Calculated properties

When palmierite-type Ba$_3$V$_2$O$_8$ (+2% biaxial strain in the (0001) plane, other dimensions held) is calculated with r2SCAN, the conduction-band effective mass is 2.15 m0.

We ran LDA on CsLaSeTe (space group R3m) and found that its conduction-band effective mass is 0.55 m0.

We ran r²SCAN+D3(BJ) on La$_2$SnBr$_2$ (space group R$\bar{3}$m) and found that its conduction-band effective mass is 0.39 m0.

We ran HSE06 on half-Heusler TiNiPb (space group F-43m) and found that its conduction-band effective mass is 0.51 m0.

When C$_3$H$_9$ClSi (space group P2$_1$/m) (+3.6% shear strain between [001] and [010]) is calculated with rVV10, the conduction-band effective mass is 0.53 m0.

We ran LDA on Ba$_2$CdH$_6$ (space group I4/mmm) and found that its conduction-band effective mass is 0.43 m0.

When RbAu$_3$S$_2$ (space group C2/m) is calculated with PBEsol, the conduction-band effective mass is 0.39 m0.

We ran MS-PBEl on ScAgSe$_2$ (space group P3m1) and found that its conduction-band effective mass is 0.91 m0.

When Sn$_3$ZnO$_4$ (space group Amm2) is calculated with vdW-DF3-opt2, the conduction-band effective mass is 0.39 m0.

We ran r2SCAN on Li$_2$YbYF$_8$ (space group I$\bar{4}$) and found that its conduction-band effective mass is 0.62 m0.

When Rb$_3$Na$_3$Cd$_6$AsP$_5$ (space group P31m) is calculated with r2SCAN, the conduction-band effective mass is 0.08 m0.

We ran PBEsol on Rb$_3$VSeTe$_3$ (space group R3m) (on the lattice of Rb3NbSeTe3) and found that its conduction-band effective mass is 1.10 m0.

When LiGaGeO$_4$ (space group I$\bar{4}$) is calculated with PBEsol+D3, the conduction-band effective mass is 0.41 m0.

We ran PBEsol on Li3GaH6 (space group C2/m) and found that its conduction-band effective mass is 0.46 m0.

We ran PBEsol on BaSrBi4O12 (space group C2/m) and found that its conduction-band effective mass is 0.41 m0.

We ran rVV10 on C$_5$H$_3$I$_2$N (space group Fmm2) and found that its conduction-band effective mass is 0.85 m0.